{"compound": "orthorhombic ordered ZnSe₀.₄Te₀.₆", "space_group": "Imm2, #44", "system": "neutral tellurium antisite on the selenium site (Te(Se)), 30-atom simulation cell", "method": "r2SCAN", "average nearest-neighbor outward relaxation at the defect site [angstrom]": 0.133, "maximum atomic displacement in the host lattice [angstrom]": 0.150}
{"compound": "cubic Ba₆Na₁₆N", "space_group": "Im-3m, #229", "system": "neutral missing sodium atom (v(Na)) (8-fold site), 46-atom supercell, elemental reference states", "method": "PET-OMat-S (machine-learned potential)", "energy of formation [eV]": 0.33}